- Zn$_{3}$Al in #123, Ni dopant on a Zn site (NiZn) (next to 4 Al and 8 Zn), 1 out of 24: DFT-LDA (remark: doubtful: it includes the strain energy of another functional's geometry) substitutional energy -1.12 eV